Calculated properties

With r²SCAN, we obtain for wurtzite AlN with Be on 4.17% of the cation sites and Zr on 4.17% of the cation sites (stress-free, one quasi-random Al44Be2Zr2N48 cell, uniform polarization reversal through the layered hexagonal structure) (remark: not checked against measurements) a ferroelectric switching barrier of 212.6 meV per formula unit, an E_reversed − E_initial (dopants fixed in place) of -0.6 meV per formula unit and a spontaneous polarisation along c, taken as half the switched charge of 131.9 μC/cm2. With DFT-LDA, we obtain for Y,V-codoped polar orthorhombic HfO₂ (Pca2₁) with 6.25% Y and 6.25% V on the cation sites (zero external stress, single Hf₂₈Y₂V₂O₆₄ SQS cell, lowest-lying free (unconstrained) switching path found, 32-f.u. cell) (remark: not checked against measurements; the saddle is unconfirmed) a ferroelectric switching barrier of 19.3 meV per formula unit. Calculations on Mg and Si co-doped wurtzite Al₀.₇₅Sc₀.₂₅N (4.17% and 4.17% of cation sites, respectively) (zero stress, single Al₃₂Sc₁₂Si₂Mg₂N₄₈ SQS, homogeneous polarization switching via the nonpolar h-BN-like phase) with DFT-LDA (remark: not checked against measurements) yield a ferroelectric switching barrier of 84.2 meV per formula unit, an E_reversed − E_initial (dopants fixed in place) of 8.3 meV per formula unit and a spontaneous polarisation along c, taken as half the switched charge of 116.0 μC/cm2. Calculations on polar Pca2₁ Hf₀.₇₅Zr₀.₂₅O₂ containing Ga on 12.5% of cation sites together with compensating O-site vacancies on 3.12% of O sites (no applied stress, one quasirandom Hf₂₁Zr₇Ga₄O₆₂ supercell, single-domain homogeneous reversal, Pbcm-mediated, O crossing from one side of the cation planes to the other) with GGA-PBEsol (remark: not checked against measurements; includes an atom's hop to another site) yield a ferroelectric switching barrier of 148.2 meV per formula unit, an E_reversed − E_initial (dopants fixed in place) of 16.8 meV per formula unit and a spontaneous polarisation along c, taken as half the switched charge of 75.8 μC/cm2. With HSE06 on r2SCAN+rVV10 geometries, we obtain for Mg and Ti co-doped wurtzite GaN (16.7% and 16.7% of cation sites, respectively) ((0001) layer under equibiaxial strain of +2%, one Ga₃₂Mg₈Ti₈N₄₈ special quasi-random cell, domain-wall-free polarity inversion through the h-BN-like layered structure) (remark: not checked against measurements) a ferroelectric switching barrier of 279.7 meV per formula unit. With r²SCAN, we obtain for polar orthorhombic (Pca21) Hf0.5Zr0.5O2 with uncompensated vacancies on 1.56% of the O sites ((111) film at 0% biaxial strain, one quasi-random Hf16Zr16O63 cell, lowest unconstrained path found for polarization reversal in 32 formula units) (remark: not checked against measurements; a path that begins at a vacancy wasn't tried) a ferroelectric switching barrier of 58.1 meV per formula unit. Calculations on wurtzite GaN with Gd on 33.3% of the cation sites ((0001) film at 0% biaxial strain, one quasi-random Ga32Gd16N48 cell, uniform polarization reversal through the layered hexagonal structure) with DFT-LDA (remark: not checked against measurements) yield a ferroelectric switching barrier of 349.4 meV per formula unit and an E_reversed − E_initial (dopants fixed in place) of 0.8 meV per formula unit. Calculations on polar orthorhombic (Pca21) HfO2 with Sc on 6.25% of the cation sites and compensating vacancies on 1.56% of the O sites ((001) film at 0% biaxial strain, one quasi-random Hf30Sc2O63 cell, uniform polarization reversal with the polar and spacer layers swapping roles) with r2SCAN+rVV10 (remark: not checked against measurements) yield a ferroelectric switching barrier of 70.2 meV per formula unit, an E_reversed − E_initial (dopants fixed in place) of 11.9 meV per formula unit and a spontaneous polarisation along c, taken as half the switched charge of 50.4 μC/cm2. Calculations on Be and Hf co-doped wurtzite GaN (16.7% and 16.7% of cation sites, respectively) (zero external stress, single Ga₃₂Be₈Hf₈N₄₈ SQS cell, lowest-lying free (unconstrained) switching path found, 48-f.u. cell) with r²SCAN (remark: not checked against measurements) yield a ferroelectric switching barrier of 68.4 meV per formula unit. Calculations on polar orthorhombic (Pca21) HfO₂ with Ti on 6.25% of the cation sites ((001)-oriented film at +1% epitaxial strain, biaxial, one Hf₃₀Ti₂O₆₄ special quasirandom structure, uniform switching in which polar layers become spacers and vice versa) with HSE06 on r2SCAN+rVV10 geometries (remark: not checked against measurements; the path passes a structure below both polar states; may be too low, as this method's own top may lie elsewhere) yield a ferroelectric switching barrier of 20.0 meV per formula unit. Calculations on Pca21 Hf₀.₅Zr₀.₅O₂ with Se replacing 1.56% of the anions (no applied stress, one quasirandom Hf₁₆Zr₁₆O₆₃Se supercell, single-domain homogeneous reversal, Pbcm-mediated, O crossing from one side of the cation planes to the other) with r²SCAN (remark: not checked against measurements) yield a ferroelectric switching barrier of 139.3 meV per formula unit, an E_reversed − E_initial (dopants fixed in place) of 1.6 meV per formula unit and a spontaneous polarisation along c, taken as half the switched charge of 67.0 μC/cm2. Calculations on polar orthorhombic (Pca21) ZrO2 with Ca on 6.25% of the cation sites and Mo on 6.25% of the cation sites (stress-free, one quasi-random Zr28Ca2Mo2O64 cell, uniform polarization reversal through the tetragonal structure) with DFT-LDA (remark: not checked against measurements; probably an upper bound) yield a ferroelectric switching barrier of 20.1 meV per formula unit. Calculations on wurtzite AlN with 33.3% Y on the cation sublattice ((0001) layer under equibiaxial strain of -3%, one Al₃₂Y₁₆N₄₈ special quasi-random cell, domain-wall-free polarity inversion through the h-BN-like layered structure) with DFT-LDA (remark: not checked against measurements) yield a ferroelectric switching barrier of 476.1 meV per formula unit and an E_reversed − E_initial (dopants fixed in place) of 3.6 meV per formula unit. With HSE06 on r2SCAN+rVV10 geometries, we obtain for Mg,Mo-codoped polar orthorhombic ZrO₂ (Pca2₁) with 3.12% Mg and 3.12% Mo on the cation sites (no applied stress, one quasirandom Zr₃₀MgMoO₆₄ supercell, single-domain homogeneous reversal, Pbcm-mediated, O crossing from one side of the cation planes to the other) (remark: not checked against measurements) a ferroelectric switching barrier of 157.9 meV per formula unit. With r2SCAN+rVV10, we obtain for polar orthorhombic (Pca21) Hf0.5Zr0.5O2 with Ca on 6.25% of the cation sites and compensating vacancies on 3.12% of the O sites ((001) film at +2% biaxial strain, one quasi-random Hf15Zr15Ca2O62 cell, lowest unconstrained path found for polarization reversal in 32 formula units) (remark: not checked against measurements; its saddle is one of uniform reversal) a ferroelectric switching barrier of 32.0 meV per formula unit. With r²SCAN, we obtain for wurtzite AlN with Mg and Zr substituting for 12.5% and 12.5% of all cations, respectively, and confined to every second (0001) plane (stress-free Al₃₆Mg₆Zr₆N₄₈ supercell, lowest-barrier unconstrained polarization reversal pathway found in 48 f.u.) (remark: not checked against measurements) a ferroelectric switching barrier of 73.9 meV per formula unit. With r2SCAN+rVV10, we obtain for polar Pca2₁ Hf₀.₅Zr₀.₅O₂ containing Be on 3.12% of cation sites together with compensating O-site vacancies on 1.56% of O sites ((001)-oriented film at 0% biaxial strain, single Zr₁₆Hf₁₅BeO₆₃ special quasirandom structure, lowest unconstrained polarization-switching path found for 32 formula units) (remark: not checked against measurements) a ferroelectric switching barrier of 29.1 meV per formula unit. Calculations on polar Pca2₁ HfO₂ containing Y on 12.5% of cation sites together with compensating O-site vacancies on 3.12% of O sites ((111)-oriented film at +2% epitaxial strain, biaxial, one Hf₂₈Y₄O₆₂ special quasirandom structure, uniform switching in which polar layers become spacers and vice versa) with r²SCAN (remark: not checked against measurements) yield a ferroelectric switching barrier of 32.6 meV per formula unit, an E_reversed − E_initial (dopants fixed in place) of 29.8 meV per formula unit and a spontaneous polarisation along c, taken as half the switched charge of 35.9 μC/cm2. Calculations on polar Pca2₁ ZrO₂ containing Eu on 6.25% of cation sites together with compensating O-site vacancies on 1.56% of O sites (no applied stress, one quasirandom Zr₃₀Eu₂O₆₃ supercell, single-domain homogeneous reversal by way of the T phase (P4_2/nmc)) with r²SCAN (remark: not checked against measurements) yield a ferroelectric switching barrier of 27.6 meV per formula unit, an E_reversed − E_initial (dopants fixed in place) of 16.6 meV per formula unit and a spontaneous polarisation along c, taken as half the switched charge of 45.7 μC/cm2. Calculations on polar orthorhombic (Pca21) Hf₀.₅Zr₀.₅O₂ with Ti on 12.5% of the cation sites ((111)-oriented film at -2% epitaxial strain, biaxial, one Hf₁₄Zr₁₄Ti₄O₆₄ special quasirandom structure, uniform switching through the t-phase) with DFT-LDA (remark: not checked against measurements; the tetragonal structure is distorted) yield a ferroelectric switching barrier of 50.5 meV per formula unit, an E_reversed − E_initial (dopants fixed in place) of -1.0 meV per formula unit and a spontaneous polarisation along c, taken as half the switched charge of 62.6 μC/cm2. Calculations on Sc-doped polar orthorhombic (Pca2_1) ZrO₂ with Sc on 6.25% of cation sites, compensating vacancies on 1.56% and uncompensated vacancies on 3.12% of the O sites (no applied stress, one quasirandom Zr₃₀Sc₂O₆₁ supercell, single-domain homogeneous reversal by way of the T phase (P4_2/nmc)) with HSE06 on r2SCAN+rVV10 geometries (remark: not checked against measurements; probably an upper bound) yield a ferroelectric switching barrier of 30.1 meV per formula unit. Calculations on wurtzite GaN with 33.3% Lu on the cation sublattice ((0001) layer under equibiaxial strain of -3%, one Ga₃₂Lu₁₆N₄₈ special quasi-random cell, domain-wall-free polarity inversion through the h-BN-like layered structure) with GGA-PBEsol (remark: not checked against measurements) yield a ferroelectric switching barrier of 457.6 meV per formula unit, an E_reversed − E_initial (dopants fixed in place) of 2.5 meV per formula unit and a spontaneous polarisation along c, taken as half the switched charge of 126.3 μC/cm2. With r²SCAN, we obtain for wurtzite GaN with Sr on 4.17% of the cation sites and Hf on 4.17% of the cation sites (stress-free, one quasi-random Ga44Sr2Hf2N48 cell, uniform polarization reversal through the layered hexagonal structure) (remark: not checked against measurements) a ferroelectric switching barrier of 436.0 meV per formula unit, an E_reversed − E_initial (dopants fixed in place) of 6.4 meV per formula unit and a spontaneous polarisation along c, taken as half the switched charge of 128.3 μC/cm2. Calculations on polar orthorhombic HfO₂ (space group Pca2_1) with 6.25% of the cations replaced by Y and 3.12% of the anions replaced by H (no applied stress, one quasirandom Hf₃₀Y₂O₆₂H₂ supercell, single-domain homogeneous reversal, Pbcm-mediated, O crossing from one side of the cation planes to the other) with GGA-PBEsol (remark: not checked against measurements) yield a ferroelectric switching barrier of 160.9 meV per formula unit, an E_reversed − E_initial (dopants fixed in place) of -0.1 meV per formula unit and a spontaneous polarisation along c, taken as half the switched charge of 66.6 μC/cm2.